Simulation summary

Task: estimate the LDA result for Cl2 F2 K1 Rb1 (space group Cmcm, orthorhombic).
Answer: electron effective mass m* 1.28 m₀

Q: What does r2SCAN+rVV10 give for Cl1 La1 O1 Pb1 S1 (space group Pm, monoclinic) (remark: doubtful)?
A: The hole effective mass m_h* harmonically averaged over directions is 2.304 m₀.

Q: What does HISS+SOC give for N1 P1 V2 (space group P63/mmc, hexagonal)?
A: The volume per atom is 10.6 Å^3/atom.

Q: What does LDA give for Ta2 Ti1 W1 (space group Fm-3m, cubic)?
A: The near-Fermi-level density of states (DOS, window half-width ≈ 0.2 eV) is 1.395 states/eV per atom and the average band velocity magnitude at E_F is 4.840 10⁵ m/s.

Task: estimate the r2SCAN result for Al1 In3 N3 Sb1 (space group Cm, monoclinic) (remark: without LO-TO splitting).
Answer: maximum zone-center phonon frequency (no LO-TO splitting) 630 cm⁻¹

Task: estimate the HSE06 result for HgO (space group Pm-3n) (on the lattice of CdO) (remark: doubtful: the k-mesh, or the interpolation on it, may be too coarse).
Answer: calculated smallest direct gap 0.159 eV

Q: What does PBEsol give for Au1 Ba2 P1 (space group Fm-3m, cubic)?
A: The electron effective mass m* is 0.13 m₀.

Q: What does BEEF-vdW give for Ni1 Ru1 Sc2 (space group P4/mmm, tetragonal)?
A: The E_form is -0.60 eV per atom.

Q: What does PET-OMat-S (machine-learned potential) give for Co2 Cu1 Hf1 (space group P4/mmm, tetragonal)?
A: The lowest Γ-point phonon frequency excluding acoustic modes (imaginary reported as negative) is 136.9 cm⁻¹.

Task: estimate the r2SCAN+D3(BJ) result for Sb4 Te3 (space group R-3m, rhombohedral) (pressurized to 1.5 GPa).
Answer: lowest Γ-point phonon frequency excluding acoustic modes (imaginary reported as negative) 36.34 cm⁻¹

Task: estimate the MN12-SX result for Ag5Si (space group P-62m).
Answer: near-Fermi-level density of states (DOS, window half-width ≈ 0.2 eV) 0.292 states/eV per atom

Q: What does HSEsol give for Cl6 Sn1 Zr1 (space group R-3, rhombohedral)?
A: The calculated smallest direct gap is 3.165 eV, the Hill-averaged shear modulus G_H is 10.11 GPa, the polycrystalline Young's modulus (Hill) is 24.93 GPa, the second-order elastic constant C11 is 27.06 GPa, the second-order elastic constant C12 is 4.47 GPa and the second-order elastic constant C13 is 12.26 GPa.

Q: What does r2SCAN give for F6 Ga1 In1 K1 Na1 (space group F-43m, cubic)?
A: The calculated smallest direct gap is 4.503 eV.

Task: estimate the r2SCAN result for Ba1 Ca1 S3 Se1 Sr2 (space group Pm, monoclinic).
Answer: average nearest-neighbor distance around Se (CN = 6) 3.100 Å and average nearest-neighbor distance around S (CN = 6) 3.055 Å

Q: What does PBEsol give for F4 Tl2 V1 (space group I4/mmm, tetragonal)?
A: The second-order elastic constant C13 is 38.33 GPa, the second-order elastic constant C33 is 45.94 GPa, the second-order elastic constant C44 is 0.70 GPa, the maximum site-projected spin moment is 2.074 μ_B and the VRH Poisson's ratio is 0.432.

Task: estimate the PBEsol result for Al4 Ir6 Ta1 V1 (space group I4/mmm, tetragonal).
Answer: v_L (polycrystal) 5.505 km/s, speed of sound (shear waves, polycrystal) 3.082 km/s and elastic-constant Debye temperature T_D 426.1 K

Task: estimate the SevenNet-0 (machine-learned potential) result for CaBi2S2O2 (space group Cm).
Answer: elastic-constant Debye temperature T_D 136.6 K

Q: What does r2SCAN give for Mg1 Ni3 S4 (space group P-43m, cubic) (remark: without LO-TO splitting)?
A: The maximum zone-center phonon frequency (no LO-TO splitting) is 465 cm⁻¹.

Q: What does HSE06 give for Mo3 Nb3 Pt1 Ta1 (space group Pmmm, orthorhombic)?
A: The E_form is -0.31 eV per atom.

Task: estimate the HSE06 result for Cu3 Sc2 Zn1 (space group P-3m1, trigonal) (in the Sc2Ir3Zn lattice).
Answer: near-Fermi-level density of states (DOS, window half-width ≈ 0.2 eV) 0.504 states/eV per atom

Task: estimate the HSE06 result for Fe1 Hf1 Rh2 (space group P4/mmm, tetragonal) (remark: not the ground state).
Answer: magnetic moment 0.92 μ_B/atom

Task: estimate the r2SCAN+SOC result for Al3 Mo2 (space group C2/m, monoclinic).
Answer: volume per atom 15.1 Å^3/atom

Task: estimate the HSE06 result for Al1 Hf4 N4 (space group I4/m, tetragonal) (pressurized to 16 GPa).
Answer: near-Fermi-level density of states (DOS, window half-width ≈ 0.2 eV) 0.317 states/eV per atom

Q: What does PBEsol give for As2 Au1 Cs4 Cu1 (space group C2/m, monoclinic) (-1.5% [100] uniaxial strain) (remark: without LO-TO splitting)?
A: The maximum zone-center phonon frequency (no LO-TO splitting) is 269 cm⁻¹.